DFT results

formula & symmetry & functional & result \\
\hline
Ta4CN3 & Cmm2 & HSE06 hybrid DFT & D(E) averaged from about 0.2 eV below to about 0.2 eV above EF 0.367 states/eV per atom \\
ordered Zr0.25Ti0.75Si & Pm, #6 & r²SCAN+SOC & D(E) averaged from about 0.2 eV below to about 0.2 eV above EF 0.278 states/eV per atom \\
Ta2Te (tantalum telluride) & P4/nmm, #129 & DFT-LDA & D(E) averaged from about 0.2 eV below to about 0.2 eV above EF 0.738 states/eV per atom \\
CaRhAl5 intermetallic & P4/mmm, #123 & DFT (PBEsol) & D(E) averaged from about 0.2 eV below to about 0.2 eV above EF 0.323 states/eV per atom; G_Hill 64.69 GPa; Young's modulus E in the Hill approximation 155.5 GPa; C11 184.9 GPa; C12 29.91 GPa; C13 47.48 GPa \\